DFT results

| crystal | symmetry | case | theory | result |
|---|---|---|---|---|
| Ba3SiSe | Imma | - | HSE06 | theoretical E_g (direct) 0.671 eV; m_h* (harmonic average over directions) 1.240 m_0 |
| tetragonal BeCN2 | I-42d | (001) biaxial strain, ε = +0.75% | mBEEF | theoretical E_g (direct) 5.274 eV |
| orthorhombic GaB2P3 | Imm2 | - | CAM-B3LYP | theoretical E_g (direct) 4.505 eV |
| Pt5PdS12 | C2/m | +1.6% uniaxial strain along [100], other dimensions held | TASK | theoretical E_g (direct) 1.105 eV |
| monoclinic B6As5Sb | Cm | - | HSE06 | theoretical E_g (direct) 1.754 eV |
| monoclinic C26H16O2 | P21/c | - | SCAN0 | theoretical E_g (direct) 3.375 eV |
| tetragonal AlAgMg2Te4 | I-42m | -1.5% biaxial (100) strain at constant perpendicular cell length | PBEsol | theoretical E_g (direct) 1.766 eV |
| Na4HClBr2 | P2/m | - | r2SCAN | theoretical E_g (direct) 4.504 eV |
| trigonal NiKO6I | P312 | [0001] axis strained uniaxially by -1.2% | r2SCAN | theoretical E_g (direct) 1.687 eV |
| rhombohedral ZrMgO3 | R-3c | - | HSE12s | theoretical E_g (direct) 6.125 eV |
| triclinic CH8N4O4Te | P-1 | - | r²SCAN+D3(BJ) | theoretical E_g (direct) 3.425 eV |
| tetragonal LiAgBa2Te2F2 | P-4m2 | [001], [100] shear strain component = +4.5% | GLLB-SC | theoretical E_g (direct) 3.492 eV |
| Rb4ZnCdSiSn | Cm | - | mBJ | theoretical E_g (direct) 0.832 eV |
| tetragonal TiLi2F6 | P42/mnm | (100) biaxial strain, ε = +1.6% | r2SCAN | theoretical E_g (direct) 5.048 eV |
| monoclinic Ag2InYBa2S2Se4 | C2/m | - | HSE06 | theoretical E_g (direct) 1.397 eV; m_h* (harmonic average over directions) 0.483 m_0 |
| tetragonal NbTlNa2O4 | I-42m | - | HSE06 | theoretical E_g (direct) 4.734 eV; m_h* (harmonic average over directions) 2.163 m_0 |